Computed values

According to GGA-PBEsol, yttrium sulfofluoride [P-6m2] has a frequency of the lowest Γ-point optical mode (negative values denote imaginary frequencies) of 163.1 cm^-1, a lattice thermal conductivity (κxx + κyy + κzz)/3 at 300 K of 7.986 W m⁻¹ K⁻¹, a lattice thermal conductivity perpendicular to the c axis at 300 K of 8.010 W m⁻¹ K⁻¹, a c-axis component of the lattice thermal conductivity tensor at 300 K of 7.938 W m⁻¹ K⁻¹ and an average κL at 300 K (isotopically pure) of 7.999 W m⁻¹ K⁻¹.